Calculations on Ga$_3$Te (R$\bar{3}$m) with r²SCAN+rVV10 yield a ratio of the second-greatest to the greatest of the three principal plasma energies of 0.92, a share of sunlight that a flat surface absorbs of 21 %, a transmittance of daylight through a film 10 nm thick of 14 %, a plasmonic quality −ε1/ε2 at 633 nm of 1.04, a reflectance at 633 nm of 79 % and a contrast of the reflectance between polarisations at 633 nm of 1 points.